Simulation summary

According to r2SCAN, the La-Pd-In compound LaPd₄In₆ [No. 121] has a V/N of 22.3 Å³ per atom.
According to r2SCAN, TiCoCuGa [F-43m] has a V/N of 12.9 Å³ per atom.